Calculations on the aqueous cleavage of the Si-O bond of Si(NH2)3-OSiH3 (a cluster model of silicon oxynitride) by H2F3⁻ (3 further explicit waters, etchant at 1 mol/L, associative path) with r2SCAN-D4/SMD//B3LYP-D4 (remark: this method missed its lab check; the change with temperature is unreliable; probably overstates the barrier, as another protonated group would leave first) yield a log10 of the per-bond transition state theory rate in s⁻¹ at 80 °C in 1 M etchant of 0.2. With LAK on r2SCAN geometries, we obtain for an In atom (bonded to 6 O; 3.74 Å from the defect) at an O vacancy (charge 0; the missing O was bonded to 3 In and 1 Ga; nearest metals In at 1.6 Å, In at 2.0 Å, Ga at 2.4 Å, In at 2.4 Å and In at 3.7 Å) in indium gallium oxide (amorphous, 1 In per 1 Ga) (remark: such values missed their lab check, which had only other elements; a learned potential made the glass) a C_Q(¹¹⁵In) of 323 MHz. With r2SCAN+rVV10, we obtain for the band of the rock of CH3 bonded to C (mixed with the C-C stretch of CH3 bonded to C; the 3rd highest in wavenumber of 3 such; 2 modes per cell) at the reacting site before the step O-SiH2(NHtBu)* + H2O → O-SiH2(OH)* + tBuNH2 (earlier: SiH2(NHtBu)2 binds at O-H and loses NHtBu as tBuNH2) on amorphous InGaZnO4 with 6.9 OH/nm² (1.2 nm² supercell) (remark: one small patch, and a learned potential made the glass) a fraction of the band's vibrational character from the assigned motion of 70 %. With binary-encounter-Bethe (BEB) theory on G0W0 levels//ωB97X-D3(BJ), we obtain for gaseous SeOBr2 (name: dibromooxoselenium) (remark: not checked against measurements) a total ionisation cross section σ_ion for 12 eV electrons of 0.460 Å², a total ionisation cross section σ_ion for 15 eV electrons of 2.40 Å², a total ionisation cross section σ_ion for 20 eV electrons of 5.67 Å², a total ionisation cross section σ_ion for 30 eV electrons of 9.83 Å², a total ionisation cross section σ_ion for 50 eV electrons of 13.0 Å² and a total ionisation cross section σ_ion for 70 eV electrons of 13.5 Å². With RPBE//rev-vdW-DF2, we obtain for the reaction Mo(CH3NCH2)* → Mo* + CH3NCH2* on Mo/Si-terminated tetragonal MoSi2(110) (remark: this method puts whole depositions too far uphill) an energy of reaction with all species adsorbed separately of 0.16 eV. With RPBE//rev-vdW-DF2, we obtain for Ni(CO)4* → Ni(CO)3* + CO* on NiSi2(111) with Si termination and a CO precoverage of 5.2 per nm² (1.15 nm² surface supercell) (remark: the surface itself rearranges; any barrier to entering the layer is left out) a saddle-point energy with respect to the gaseous reactant of 1.68 eV. With LC-ωPBE-D3(BJ)/SMD//B3LYP-D4, we obtain for the aqueous cleavage of the Ge-O bond of GeH(SiH3)2-OH (a cluster model of SiGe) by HF (3 further explicit waters, etchant at 1 mol/L, associative path) (remark: this method missed its lab check; no saddle was found, so a constrained structure stands in for it) a G_rel(TS2) at 25 °C (Ge–O bond rupture, isolated reactants = 0) of 20.4 kJ mol⁻¹. With DD-PBE0 on HSE06 geometries, we obtain for the Ru_{Ti} defect in tetragonal SrTiO3 [I4/mcm] (charge 0, spin 1, about C1 symmetry, nucleus: O with 1 Ti at 1.89 Å, 1 Ru at 2.00 Å and 3 Sr at 2.68 to 2.78 Å, 2.0 Å from the atom with the most spin) (remark: some of the distortion may be the host's own) an a_iso(¹⁷O) of 0.26 MHz, an anisotropic ¹⁷O hyperfine coupling constant b (A∥ = a + 2b) of -2.85 MHz, a ¹⁷O NQCC of -3.71 MHz and a ∫(ρ↑ − ρ↓) dV over the atom's Voronoi cell of 0.033 electrons. Calculations on a C atom (in CO; bonded to O, and to 3 Co of the surface) of reacted COS (split into CO (on Co) and S (on Co)) on Co(0001) (clean surface) (surface coverage 1.19 nm⁻²) with PBEsol ΔSCF on r2SCAN+rVV10 geometries (remark: its lab check passed, but had no case like this; other products may be lower) yield a binding energy of the C 1s photoemission line (zero at the Fermi level, calibrated using one measured line) of 285.32 eV. Calculations on orthorhombic Pmc2₁ MgZnO2 with W at 1.3×10²¹ cm⁻³ on 6.25% of Mg sites (ordered alloy, periodic array of neutral dopants, at the undoped r2SCAN lattice, site symmetry m) with r²SCAN (remark: not checked against measurements; another form is close in energy, and other methods may prefer it) yield a mean nearest-neighbour distance of tungsten of 2.031 angstrom, a shortest W nearest-neighbor distance of 1.924 angstrom, a max. W NN distance of 2.327 angstrom, an off-site displacement of the tungsten atom of 0.40 angstrom, a magnetic moment per dopant atom of 2 μB and an average nearest-neighbor distance of the replaced atom in the undoped crystal of 1.964 angstrom. With HSE, we obtain for the Fe_{Ga}–N_{i} center in wurtzite GaN [P6_3mc] (spin state with total moment 4 μB for defect charge +2 and 3 μB for defect charge +1) (remark: may be a broken-symmetry spin state; other motions may carry the capture; such barriers missed their lab check, and real ones can be far lower) an electron capture barrier from Marcus theory (initial charge state +2) of 0.93 eV. Calculations on a free-standing 1.13 nm thick (10-11) film of hexagonal NbSi2 [P6_222] (29-layer slab, Si-terminated on both sides, outermost Si–Si interlayer spacing 0.67 Å before relaxation, transport along [11-2-3] at 300 K) with PBEsol + non-self-consistent spin-orbit coupling on rescaled r2SCAN geometries (remark: not checked against measurements; partly reconstructed from the ideal cut) yield a ballistic conductance per unit width at E − E_F = -0.2 eV of 3.04 G₀/nm, a ballistic conductance per unit width at E − E_F = -0.1 eV of 3.12 G₀/nm, a ballistic conductance per unit width at E − E_F = +0.1 eV of 3.88 G₀/nm and a ballistic conductance per unit width at E − E_F = +0.2 eV of 3.34 G₀/nm. With HSE06 on r2SCAN geometries, we obtain for a Zn atom (bonded to 4 O at 1.89 to 2.12 Å) in gallium zinc oxide (amorphous, 2 Ga per 1 Zn) (defect-free, melt-quenched sample 6) (remark: such values missed their lab check; a learned potential made the glass; the sign means little, as η is near 1) a nuclear quadrupole coupling constant C_Q of ⁶⁷Zn of 18.3 MHz. Calculations on a freestanding Hf0.5Zr0.5O2 membrane with (100) faces and 6 cation layers, derived from the polar oIII polymorph (Pca2_1) (polar c axis, Hf/Zr ordered in alternate planes, 1 × 2 lateral cell, clean slab, 1 substitutional Zn at Hf sites with 1 vacant O site per 51 Å² cell, dopants in the middle of the slab) with PBEsol on r2SCAN+rVV10 geometries (remark: not checked against measurements; the doped film is only metastable; includes a rearrangement of a face) yield a Zn substitution energy, wurtzite ZnO in, monoclinic HfO2 out of 1.409 eV per Zn. With r²SCAN, we obtain for an O atom (bonded to 1 In and 2 Ga; 3.66 Å from the defect) at interstitial H (charge -1; as a hydroxyl; nearest metals Ga at 2.2 Å, Ga at 2.4 Å, In at 2.7 Å, In at 3.0 Å and Ga at 3.2 Å) in indium gallium oxide (amorphous, 1 In per 5 Ga) (remark: such values missed their lab check; a learned potential made the glass; metals trap two of the electrons, and in HSE06 such forms are almost never as stable as charge +1; includes a lasting rearrangement of the glass) a ¹⁷O QCC (C_Q) of 4.81 MHz and a quadrupolar asymmetry of 0.60. With rev-vdW-DF2, we obtain for the band of the wag of GeH2 bonded to Ge (mixed with the rock of GeH2 bonded to Ge; the lower in wavenumber of 2 such; one mode per cell) at the reacting site after the step Ge2H6(g) → Ge2H5* + H* (at the two atoms of one dimer (bare Ge and bare Ge)) on clean Si(001)-2×1 (2.4 nm² cell) (remark: the product may have lower forms) a ν̃_harm of 461 cm^-1.